Calculated properties

[r2SCAN+rVV10] P21/c Hf₀.₅Zr₀.₅O₂ with 6.25% of the cations replaced by Al and 6.25% by Ta, epitaxially strained to the (001) plane of the polar phase at 0% biaxial strain, in its own lowest-energy orientation, single Hf₁₄Zr₁₄Al₂Ta₂O₆₄ SQS (remark: not checked against measurements): min(apc, bpc, cpc) = 4.998 Å, intermediate pseudocubic lattice parameter = 5.234 Å, longest pseudocubic lattice constant = 5.252 Å
[ωB97M-V/SMD//B3LYP-D4] wet-etch step in which aqueous NH₂OH, reacting through its O, breaks the Ta-O bond of TaO(OH)₂-OTaO(OH)₂ (cluster model for Ta₂O₅), 3 added explicit waters, c(etchant) = 1 mol/L, via initial addition of the new group to the metal (remark: this method missed its lab check; the metal has fewer neighbors than in many solids, so may react far more easily than its film; the metal may hold too few waters; ωB97M-V's barriers on metals are below measured ones; forms with a further bridge, which can be much lower, were left out): gas-phase electronic contribution to the activation free energy at 25 °C = 60.5 kJ/mol, continuum solvation contribution to the Gibbs energy of activation at 25 °C = 1.8 kJ/mol, ZPE contribution to ΔG‡ at 25 °C = -0.1 kJ/mol, thermal enthalpy term in the activation free energy at 25 °C = -2.3 kJ/mol, entropic contribution (−TΔS‡) to the Gibbs free energy of activation at 25 °C = 3.2 kJ/mol
[RPBE on r2SCAN+rVV10 geometries] wurtzite Al₀.₆₇Sc₀.₃₃N(0001) capacitor with short-circuited Mo(110) electrodes, 8 cation planes thick, ordered alloy with zigzag chains of the rarer cation, bcc Mo strained to fit the film, abrupt single-domain model, with Al in place of all the outermost cations at its top interface, polarized toward the top interface (remark: not checked against measurements): change in electron barrier height at the top interface relative to the stoichiometric interface = -0.08 eV
[HSE06] rutile TiO2 (P42/mnm), Ga on Ti's site, net spin 2 μB at charge +1 and 1 μB at charge 0 (remark: depends on the cell's size; such values missed their lab check): effective phonon energy at charge +1, +1/0 configuration coordinate = 28 meV, relaxation energy in charge state 0, from the equilibrium geometry of charge state +1 = 1.38 eV, Huang–Rhys factor on the q = 0 potential energy surface, starting from the q = +1 structure = 38, effective phonon energy at charge 0, +1/0 configuration coordinate = 32 meV, emission FWHM at 0 K for electron capture in charge state +1 = 0.51 eV
[r2SCAN] an As vacancy with added 2 H near the interface of Al2O3 on Ga-terminated GaAs(001), 1.7 Å into the GaAs from interface 1, the upper cation-terminated (001) face of GaAs against Al2O3 (remark: one site in one model; the defect moves or rebonds away from this site; not checked against measurements): energy required to remove 2 H as free atoms, with the charge staying at -2 = 5.52 eV, energy required to remove 2 H as free atoms, with the charge staying at -3 = 4.84 eV
[r2SCAN] As_Ga centre near the interface of HfO₂-capped GaAs(110), 4.9 Å toward the GaAs interior from interface 2, at the lower (110) face of GaAs against HfO₂, 4 As neighbour shell (remark: one site in one model; the same calculation in HSE06 missed its lab check): effective correlation energy U_eff at charge state +1 = 0.40 eV, effective correlation energy U_eff at charge state 0 = 0.92 eV, effective correlation energy U_eff at charge state -1 = -0.60 eV
[HSE06 ΔSCF on r2SCAN+rVV10 geometries] amorphous HfO2 with 6.7 F per nm², C atom (bonded to 3 H and Al; C-Al 1.97 Å) of intact adsorbed AlMe2Cl, coverage 0.84 per nm² (remark: its lab check passed, but had no case like this; one small patch, and a learned potential made the glass; the surface is metastable, as it has a lower form): C 1s core-level binding energy (CLBE, from the surface's pre-adsorption vacuum level, aligned to one measured peak) = 288.78 eV
[HSE06] monoclinic zirconia, F_O-Mg_Zr complex, charge 0, spin 1/2, on the O site with 3 Zr at a mean 2.09 Å, about C1 symmetry, nucleus: Mg with 1 F at 2.06 Å and 6 O at 2.14 to 2.45 Å, part of the defect, 2.18 Å from the atom with the most spin (remark: this charge is never the stable one; the isotropic part lacks core polarization): principal value of A(²⁵Mg) with the lowest magnitude = 1.59 MHz, intermediate-magnitude principal value of the ²⁵Mg hyperfine tensor = 2.39 MHz, ²⁵Mg HFC principal component Aii (largest in magnitude) = 2.40 MHz
[r2SCAN on HSE06 geometries] 4H-silicon carbide (P6₃mc, #186), P_Si-Ti_Si complex, 4H polytype, charge 0, spin 1/2, on the quasi-cubic site of Si and the quasi-cubic site of Si, about C1 symmetry, nucleus: Si with 4 C at 1.84 to 1.90 Å, 3.19 Å from the atom with the most spin: ∫(ρ↑ − ρ↓) dV over the atom's Voronoi cell = 0.013 electrons
[r2SCAN with semicore states] amorphous indium gallium zinc oxide with an atomic ratio of In:Ga:Zn = 3:2:1, Zn atom (bonded to 5 O at 1.91 to 2.22 Å), pristine, quenched model 7 (remark: such values missed their lab check; a learned potential made the glass): ⁶⁷Zn quadrupole coupling constant (C_Q) = 21.0 MHz
[r2SCAN] amorphous ternary oxide containing indium and gallium in a mole ratio of 2 to 1, Ga atom (bonded to 6 O; 3.89 Å from the defect) at interstitial H (charge -1; as H on metal; nearest metals In at 1.9 Å, In at 2.0 Å, In at 2.3 Å, Ga at 3.2 Å and In at 3.3 Å) (remark: not checked against measurements; a learned potential made the glass; usually not the lowest form at this charge; without the cell's charged background, about 0.2 eV higher per unit of positive charge; with the core hole its sign may differ): initial-state Ga 1s core-level shift (CLS) from the mean Ga binding energy in the defect-free film = 0.00 eV, Ga 1s binding energy shift without final-state effects, relative to the same atom in the absence of the defect = -0.11 eV
[r2SCAN] alpha-Al2O3 (R-3c), interstitial Ta, in its lowest form at each charge (remark: the same atoms are lower as another defect; a doubtful state; the supercell may bias an open shell's anisotropy; not checked against measurements): slope of defect formation energy vs. (001) biaxial tensile strain, charge state +4, Fermi level at VBM = -224 meV/%, formation energy change per unit tensile strain under [100] uniaxial stress, q = +4, EF at the valence band maximum = -79 meV/%
[ωB97X-D3(BJ)] gas-phase protolysis Ni(Me-amd)2 + HI → Ni(Me-amd)I + HMe-amd, HMe-amd: N,N'-dimethylacetamidine, Me-amd: N,N'-dimethylacetamidinate (remark: spin-contaminated): singlet TS entropy with respect to the isolated reactants (step 2 of 2, 298 K, 1 bar) = -163.5 J/(mol K), ZPE contribution to ΔH‡ referenced to infinitely separated reactants (singlet channel, step 2 of 2) = 21.5 kJ/mol
[r2SCAN] CoAl (cobalt aluminide) (Pm-3m, #221), relaxed (110)[001] shear, constant hydrostatic P = 4 GPa, stress and strain measured from the pressurized state (remark: run without spin, though a magnetic state lies lower at the highest stress): enthalpy change on shearing to 1.4% strain at constant pressure = 1.1 meV per atom, enthalpy change on shearing to 3.5% strain at constant pressure = 7.2 meV per atom, enthalpy change on shearing to 7% strain at constant pressure = 28.7 meV per atom, enthalpy change on shearing to 10.5% strain at constant pressure = 63.1 meV per atom, enthalpy change on shearing to 14% strain at constant pressure = 108.4 meV per atom, enthalpy change on shearing to 17.5% strain at constant pressure = 162.5 meV per atom
[RPBE//r2SCAN+rVV10] GaN(000-1):H, reaction B(C2H5)3(g) + H* → B(C2H5)2* + C2H6(g) (exchange with a surface group; the molecule's C atom bonds to the surface group's H atom, and the rest of the molecule stays on the surface) at a surface N atom, H on 3 of every 4 surface atoms, 1.05 nm² slab cell (remark: not checked against measurements): forward reaction barrier from the adsorbed state = 2.69 eV, TS energy vs. separated reactants = 2.98 eV, reverse activation energy from the adsorbed products = 2.92 eV, overall reaction barrier, maximum energy rise from any state to a subsequent state, including product desorption = 2.98 eV
[harmonic transition-state theory on RPBE//rev-vdW-DF2] Ru(CH₂C(CH)CH₂)(CO)₃* → Ru(CO)₃* + CH₂C(CH)CH₂* on the Al/Ru-terminated RuAl(110) surface (remark: a ligand is bound by another atom than usual; the barrier may be far too high, as the path may not begin at the reactant's lowest pose): log10(kf/s⁻¹) at 200 °C = 6.4, log10(kf/s⁻¹) at 300 °C = 7.6, log10(kf/s⁻¹) at 400 °C = 8.4
[LAK on r2SCAN geometries] amorphous indium gallium zinc oxide with an atomic ratio of In:Ga:Zn = 1:3:6, Zn atom (bonded to 4 O at 1.94 to 2.05 Å) (the higher in coupling of 2 such), pristine, quenched model 7 (remark: such values missed their lab check; a learned potential made the glass): ⁶⁷Zn quadrupole coupling constant (C_Q) = 11.4 MHz
[harmonic transition-state theory on RPBE//rev-vdW-DF2] the reaction CH3OH* → CH3* + OH* on Mo(110) precovered with 12.5 CO per nm², 1.12 nm² cell: log10(k_rev/s⁻¹) at 300 °C, per site at unit coverages = 1.1, log₁₀ of the reaction probability per gas-surface collision at 300 °C, without blocking by the layer = -26.2
[ωB97M-V/C-PCM//B3LYP-D4] oxidation of the Si–Ge bond in the SiGe cluster model SiH₂(GeH₃)-GeH₃ by HO₂⁻ in water, no extra waters treated explicitly, 1 molar etchant, oxidation in multiple steps (remark: this method missed its lab check; another path, with a much lower barrier, may be taken instead; with so few waters the barrier may be far off; ωB97M-V's barriers for Ge and SiGe are far above those from measured etch rates): activation free energy at 25 °C (largest rise from the reactants or any earlier minimum) = 34.0 kJ/mol, common logarithm of the transition-state theory (TST) rate per bond per second in 1 molar etchant at 25 °C = 6.8
[r2SCAN+rVV10] Si(100)-(2×1) with a monolayer of hydrogen (one H on every dimerized Si), reaction Si-H* + Pt(acac)2 → Si-Pt(acac)* + Hacac (ligand exchange on a hydrogen-ended surface), A_cell = 1.18 nm²: d_Pt–Si (newly formed bond, final state) = 2.39 Å
[LAK ΔSCF on r2SCAN geometries] amorphous In-Ga-Zn oxide (In:Ga:Zn = 10:1:1), Zn atom (neighbours O at 1.91, 1.98, 2.00 and 2.10 Å; nearest metal In at 3.00 Å), defect-free, quenched sample 7 (remark: not checked against measurements; a learned potential made the glass): Zn 2p BE shift vs. mean Zn BE of the defect-free film = 0.05 eV
[r2SCAN ΔSCF] 2H-WSe2 (P63/mmc), Ta on W's site next to a vacancy of Se, 2H polytype, at the measured lattice, charge -1, atom: Ta with 5 Se at 2.54 to 2.57 Å and 2 W at 3.09 Å, part of the defect (remark: such values missed their lab check, which had only other elements; the frozen core may make Ta's shifts 10 to 20% too large): Ta 4f binding energy minus that of tantalum substituting for tungsten in charge state -1 = 0.09 eV, Ta 4f initial-state CLS vs. Ta_W (q = -1) = 0.13 eV, core-hole screening contribution to the Ta 4f binding-energy shift with respect to substitutional Ta_W with charge -1 = -0.04 eV
[r2SCAN on HSE06 geometries] BN (boron nitride) (F-43m, #216), Be_B-Be_B complex, q = -1, S = 1/2, approximately C_2v symmetry: total spin population on the B atoms = -0.02 electrons, total spin population on the Be atoms = 0.04 electrons, total spin population on the N atoms = 0.98 electrons
[r2SCAN] interstitial Ge near the interface of HfO2/SiO2 on Si0.75Ge0.25(001) strained to Si, 1.4 Å into the amorphous SiO2 from interface 4, the lower (001) face of Si0.75Ge0.25 against SiO2, bonded to 3 O at charge +2, bonded to 1 H + 1 O + 2 Si at charge 0 (remark: one site in one model; the defect moves or rebonds away from this site; not converged with the cell's size; its depth differs with its charge; the same calculation in HSE06 missed its lab check): effective correlation energy U_eff at charge state +1 = -1.93 eV